Within r2SCAN, recoil-free γ-ray resonance absorption by gold-197 in tetragonal BaPt$_{2}$Au$_{4}$ (I4/mmm, No. 139) is found to have an Au Mössbauer ΔE$_{Q}$ of 2.76 mm/s, a principal EFG component V$_{zz}$ at the Au site of 22.6 ×10²¹ V/m² and an asymmetry parameter of the electric field gradient at Au of 0.98. Within r2SCAN, recoil-free γ-ray resonance absorption by iridium-193 in tetragonal Ir$_{2}$ZrAl (P4/mmm, No. 123) is found to have an Ir Mössbauer ΔE$_{Q}$ of -0.68 mm/s, a principal EFG component V$_{zz}$ at the Ir site of -4.39 ×10²¹ V/m² and an asymmetry parameter of the electric field gradient at Ir of 0.00. Within r2SCAN, the 193Ir Mössbauer spectrum of CuSnIrS4 (Imma) is found to have an Ir Mössbauer ΔE$_{Q}$ of 1.25 mm/s, a principal EFG component V$_{zz}$ at the Ir site of 7.57 ×10²¹ V/m² and an asymmetry parameter of the electric field gradient at Ir of 0.67. Within r2SCAN+rVV10, recoil-free γ-ray resonance absorption by gold-197 in tetragonal RbAuSe$_{2}$ (P4/mbm, No. 127) is found to have an Au Mössbauer ΔE$_{Q}$ of 2.31 mm/s, a principal EFG component V$_{zz}$ at the Au site of 21.2 ×10²¹ V/m² and an asymmetry parameter of the electric field gradient at Au of 0.44. Within r2SCAN, recoil-free γ-ray resonance absorption by gold-197 in tetragonal Fe$_{4}$Au (I4/m, No. 87) is found to have an Au Mössbauer ΔE$_{Q}$ of 1.76 mm/s, a principal EFG component V$_{zz}$ at the Au site of 16.6 ×10²¹ V/m² and an asymmetry parameter of the electric field gradient at Au of 0.00. Within r2SCAN+rVV10, recoil-free γ-ray resonance absorption by gold-197 in orthorhombic RbAg$_{2}$AuSe$_{2}$ (Pnnm, No. 58) is found to have an Au Mössbauer ΔE$_{Q}$ of -3.54 mm/s, a principal EFG component V$_{zz}$ at the Au site of -33.0 ×10²¹ V/m² and an asymmetry parameter of the electric field gradient at Au of 0.25. Recoil-free γ-ray resonance absorption by gold-197 in orthorhombic Sr$_{3}$Au$_{2}$Ga$_{9}$ (Immm, No. 71) was studied in r2SCAN, where its Au Mössbauer ΔE$_{Q}$ equals -0.95 mm/s, its principal EFG component V$_{zz}$ at the Au site equals -8.37 ×10²¹ V/m² and its asymmetry parameter of the electric field gradient at Au equals 0.69. Recoil-free γ-ray resonance absorption by gold-197 in monoclinic Pd$_{3}$AuBi (P2$_{1}$/m, No. 11) was studied in r2SCAN, where its Au Mössbauer ΔE$_{Q}$ equals 0.92 mm/s, its principal EFG component V$_{zz}$ at the Au site equals 7.54 ×10²¹ V/m² and its asymmetry parameter of the electric field gradient at Au equals 0.99. Within r2SCAN, the 197Au Mössbauer spectrum of Ba2Au6SnSi (R-3m) is found to have an Au Mössbauer ΔE$_{Q}$ of -1.94 mm/s, a principal EFG component V$_{zz}$ at the Au site of -18.3 ×10²¹ V/m² and an asymmetry parameter of the electric field gradient at Au of 0.03. Within r2SCAN, recoil-free γ-ray resonance absorption by gold-197 in orthorhombic Ca$_{4}$AgAuN (Cmcm, No. 63) is found to have an Au Mössbauer ΔE$_{Q}$ of 0.71 mm/s, a principal EFG component V$_{zz}$ at the Au site of 6.67 ×10²¹ V/m² and an asymmetry parameter of the electric field gradient at Au of 0.13. Recoil-free γ-ray resonance absorption by gold-197 in orthorhombic Y$_{6}$Mg$_{5}$Au (Cmmm, No. 65) was studied in r2SCAN, where its Au Mössbauer ΔE$_{Q}$ equals 0.65 mm/s, its principal EFG component V$_{zz}$ at the Au site equals 5.29 ×10²¹ V/m² and its asymmetry parameter of the electric field gradient at Au equals 1. Within r2SCAN, the 193Ir Mössbauer spectrum of ScIr2PdB (P4/mmm) is found to have an Ir Mössbauer ΔE$_{Q}$ of 3.24 mm/s, a principal EFG component V$_{zz}$ at the Ir site of 18.4 ×10²¹ V/m² and an asymmetry parameter of the electric field gradient at Ir of 0.96. Within r2SCAN, recoil-free γ-ray resonance absorption by iridium-193 in hexagonal Mg$_{4}$RhIrGe$_{2}$ (P$\bar{6}$m2, No. 187) is found to have an Ir Mössbauer ΔE$_{Q}$ of -0.67 mm/s, a principal EFG component V$_{zz}$ at the Ir site of -4.33 ×10²¹ V/m² and an asymmetry parameter of the electric field gradient at Ir of 0.00. Within r2SCAN, recoil-free γ-ray resonance absorption by gold-197 in orthorhombic CeAuAl (Pnma, No. 62) is found to have an Au Mössbauer ΔE$_{Q}$ of 1.43 mm/s, a principal EFG component V$_{zz}$ at the Au site of 12.8 ×10²¹ V/m² and an asymmetry parameter of the electric field gradient at Au of 0.54. Within r2SCAN, the 193Ir Mössbauer spectrum of La2IrPtZn4 (Amm2) is found to have an Ir Mössbauer ΔE$_{Q}$ of 5.83 mm/s, a principal EFG component V$_{zz}$ at the Ir site of 34.9 ×10²¹ V/m² and an asymmetry parameter of the electric field gradient at Ir of 0.73. Recoil-free γ-ray resonance absorption by gold-197 in orthorhombic Sr$_{4}$Ag$_{3}$Au (Pmm2, No. 25) was studied in r2SCAN, where its Au Mössbauer ΔE$_{Q}$ equals 1.35 mm/s, its principal EFG component V$_{zz}$ at the Au site equals 11.7 ×10²¹ V/m² and its asymmetry parameter of the electric field gradient at Au equals 0.74.